Calculated properties

1. monoclinic (P21/c) HfO₂ with Si on 6.25% of cation sites, the dopants filling adjacent cation planes in turn, normal to the polar phase's b axis, variable-cell relaxation to zero stress, Hf₃₀Si₂O₆₄ supercell: DFT (PBEsol) (remark: not checked against measurements) relative energy with respect to the ferroelectric Pca2_1 phase -56.0 meV per formula unit
2. Sn-doped monoclinic HfO₂ (P21/c) with 6.25% of cation sites substituted, fully relaxed Hf₃₀Sn₂O₆₄ supercell, one special quasi-random structure: r²SCAN+rVV10 (remark: not checked against measurements) relative energy with respect to the ferroelectric Pca2_1 phase -39.7 meV per formula unit
3. monoclinic P21/c HfO₂ with 3.12% cation-site Pb doping and 1.56% of O sites vacant for charge compensation, fully relaxed Hf₃₁PbO₆₃ supercell, one special quasi-random structure: DFT (LDA) (remark: not checked against measurements) relative energy with respect to the ferroelectric Pca2_1 phase -34.7 meV per formula unit
4. non-polar orthorhombic (Pbcn) HfO2 with Lu on 6.25% of the cation sites and Nb on 6.25% of the cation sites, stress-free, one quasi-random Hf28Lu2Nb2O64 cell: DFT (LDA) (remark: not checked against measurements) relative energy with respect to the ferroelectric Pca2_1 phase 119.5 meV per formula unit
5. monoclinic (P21/c) ZrO₂ with Ce on 6.25% of cation sites, the dopants filling adjacent cation planes in turn, normal to the polar phase's b axis, variable-cell relaxation to zero stress, Zr₃₀Ce₂O₆₄ supercell: r²SCAN+rVV10 (remark: not checked against measurements) relative energy with respect to the ferroelectric Pca2_1 phase -21.4 meV per formula unit
6. N-doped monoclinic Hf₀.₅Zr₀.₅O₂ (P21/c) with N on 9.38% of anion sites and charge-compensating vacancies on 4.69% of O sites, fully relaxed Hf₁₆Zr₁₆O₅₅N₆ supercell, one special quasi-random structure: r²SCAN+rVV10 (remark: not checked against measurements; a more distorted form of the stress-free polar phase is lower) relative energy with respect to the ferroelectric Pca2_1 phase -58.3 meV per formula unit
7. m-phase HfO₂ (P21/c), Sc dopant at 6.25% of cation sites, O vacancies at 1.56% (charge-compensating) and 3.12% (uncompensated) of O sites, fully relaxed Hf₃₀Sc₂O₆₁ supercell, one special quasi-random structure: DFT (r2SCAN) (remark: not checked against measurements) relative energy with respect to the ferroelectric Pca2_1 phase -49.3 meV per formula unit
8. t-ZrO₂ (space group P42/nmc) co-doped with 3.12% Y and 3.12% Ga on cation sites plus 1.56% compensating V_O per O site, fully relaxed Zr₃₀YGaO₆₃ supercell, one special quasi-random structure: HSE06 on r²SCAN+rVV10 geometries (remark: the same calculation in r2SCAN+rVV10 missed its lab check) relative energy with respect to the ferroelectric Pca2_1 phase -0.3 meV per formula unit